DFT results

* Al4Y5La (space group P4/mmm), (101) face, t_film = 10.5 Å: HSE12 (remark: doubtful) electronic density of states near the Fermi level (within about 0.2 eV) 0.527 states/eV per atom
* Al8Mo2W (space group C2/m), (100) face, t_film = 13.5 Å: mBEEF electronic density of states near the Fermi level (within about 0.2 eV) 0.409 states/eV per atom
* 9R Li (space group R-3m): TASK electronic density of states near the Fermi level (within about 0.2 eV) 0.415 states/eV per atom, average Fermi velocity 9.053 10⁵ m/s
* NiInGe (space group F-43m), (110) face, t_film = 4.2 Å: DFT-PBEsol electronic density of states near the Fermi level (within about 0.2 eV) 0.575 states/eV per atom